- YTi3Bi4 (space group Fmmm): r2SCAN meta-GGA electrons per atom (filled shells, Bi 6p) 3.6, band centre from the Fermi level (filled shells, Bi 6p) -3.16 eV
- In6ReO12 (space group R-3): r2SCAN meta-GGA electrons per atom (filled shells, In 5s) 0.5, band centre from the valence band top (filled shells, In 5s) -6.67 eV, electrons per atom (filled shells, In 5p) 0.7, band centre from the valence band top (filled shells, In 5p) -4.96 eV, electrons per atom (filled shells, Re 5d) 4.0, band centre from the valence band top (filled shells, Re 5d) -5.82 eV
- LuCr2Si2 (space group I4/mmm): r2SCAN meta-GGA electrons per atom (filled shells, Si 3p) 3.1, band centre from the Fermi level (filled shells, Si 3p) -3.27 eV
- BaMg4Ge3 (space group P4/mmm): r2SCAN meta-GGA electrons per atom (filled shells, Ba 5p) 6.0, band centre from the Fermi level (filled shells, Ba 5p) -13.79 eV, electrons per atom (filled shells, Ge 4s) 1.7, band centre from the Fermi level (filled shells, Ge 4s) -8.60 eV, electrons per atom (filled shells, Ge 4p) 4.2, band centre from the Fermi level (filled shells, Ge 4p) -2.38 eV
- ZrNiPdAl (space group P63mc): r2SCAN meta-GGA electrons per atom (filled shells, Al 3p) 2.4, band centre from the Fermi level (filled shells, Al 3p) -2.90 eV
- Sr2CaPd (space group Cmcm): r2SCAN meta-GGA electrons per atom (filled shells, Pd 4d) 9.7, band centre from the Fermi level (filled shells, Pd 4d) -2.90 eV
- Hf5PdSb3 (space group P63/mcm): r2SCAN meta-GGA electrons per atom (filled shells, Sb 5p) 3.5, band centre from the Fermi level (filled shells, Sb 5p) -4.05 eV
- C8H24Cl6N2Re (space group Fm-3m): r²SCAN+rVV10 electrons per atom (filled shells, C 2p) 3.1, band centre from the valence band top (filled shells, C 2p) -5.66 eV, electrons per atom (filled shells, Cl 3p) 5.5, band centre from the valence band top (filled shells, Cl 3p) -2.51 eV
- TlTcCl4 (space group P-1): r²SCAN+rVV10 electrons per atom (filled shells, Tl 6s) 1.9, band centre from the valence band top (filled shells, Tl 6s) -3.35 eV, electrons per atom (filled shells, Tl 6p) 0.8, electrons per atom (filled shells, Tc 4d) 5.4, band centre from the valence band top (filled shells, Tc 4d) -3.23 eV, electrons per atom (filled shells, Cl 3p) 5.3
- Sc6BTe5 (space group C2/m): r2SCAN meta-GGA electrons per atom (filled shells, Te 5p) 4.7, band centre from the Fermi level (filled shells, Te 5p) -3.85 eV
- ScHf3Pt12 (space group P4/mmm): r2SCAN meta-GGA electrons per atom (filled shells, Sc 3d) 1.8, band centre from the Fermi level (filled shells, Sc 3d) -3.26 eV, electrons per atom (filled shells, Hf 5d) 2.9, band centre from the Fermi level (filled shells, Hf 5d) -4.04 eV, electrons per atom (filled shells, Pt 5d) 9.0, band centre from the Fermi level (filled shells, Pt 5d) -3.69 eV
- Ti2GaAl6 (space group C2/m): r2SCAN meta-GGA electrons per atom (filled shells, Ti 3d) 3.1, band centre from the Fermi level (filled shells, Ti 3d) -1.60 eV, electrons per atom (filled shells, Ga 4s) 1.1, band centre from the Fermi level (filled shells, Ga 4s) -6.45 eV, electrons per atom (filled shells, Ga 4p) 2.2, band centre from the Fermi level (filled shells, Ga 4p) -3.81 eV